Within rev-vdW-DF2, the band of the antisymmetric deformation of CH3 bonded to O (4 modes per cell) at the reacting site after the step O-Hf(OMe)3* + H2O → O-Hf(OH)(OMe)2* + MeOH (earlier: Hf(OMe)4 monomer binds at O-H and loses OMe as MeOH) on alpha-cristobalite SiO2 (101) surface carrying 4.9 × 10¹⁴ single silanols/cm² (1.6 nm² cell) (remark: such values missed their lab check in r2SCAN+rVV10; the product may have lower forms) is found to have an intensity-weighted mean harmonic frequency of 1442 1/cm.
Within DFT (PBEsol), the band of the O-H stretch of hydrogen-bonded OH bonded to two Hf (one mode per cell) at the reacting site before the step O-H* + AlEt3 → O-AlEt2* + C2H6 on OH-covered monoclinic HfO2(-111) (2.3 terminal OH nm⁻², 2.3 bridging OH nm⁻²) (1.3 nm² cell) (remark: such values missed their lab check in r2SCAN+rVV10) is found to have a harmonic normal-mode frequency of 2689 1/cm.
Within DFT (PBEsol), the band of the rock of CH3 bonded to N (mixed with the antisymmetric N-C stretch of CH3 bonded to N; the lower in wavenumber of 2 such; 10 modes per cell) at the reacting site after the step N-H* + Hf(NMe2)4 → N-Hf(NMe2)3* + HNMe2 on β-Si3N4(0001) with 6.0 NH2 and 6.0 NH per nm² (1.5 nm² cell) (remark: such values missed their lab check in r2SCAN+rVV10; the product may have lower forms) is found to have an intensity-weighted mean harmonic frequency of 1088 1/cm.
Within r²SCAN+rVV10, the band of the umbrella of CH3 bonded to O (mixed with the antisymmetric deformation of CH3 bonded to C; antisymmetric deformation of CH3 bonded to O; one mode per cell) at the reacting site after the step Si-H* + Hf(MeCp)2Me(OMe) → Si-Hf(MeCp)2(OMe)* + CH4 on dimerized Si(100) slab (2×1 reconstruction, one terminal H per dimer atom) (1.2 nm² cell) (remark: the product may have lower forms) is found to have a harmonic normal-mode frequency of 1461 1/cm.
The band of the rock of CH3 bonded to Si (mixed with the antisymmetric Si-C stretch of CH3 bonded to Si; the 3rd highest in wavenumber of 3 such; 2 modes per cell) at the reacting site before the step O-SiMe3* + AlMe3 → O-AlMe2* + SiMe4 (earlier: SiMe3(NMe2) binds at O-H and loses NMe2 as HNMe2) on hydroxylated α-Al2O3(0001), with 15.3 bridging OH per nm² (1.4 nm² cell) was studied in DFT (PBEsol) (remark: such values missed their lab check in r2SCAN+rVV10), where its intensity-weighted mean harmonic frequency equals 637 1/cm.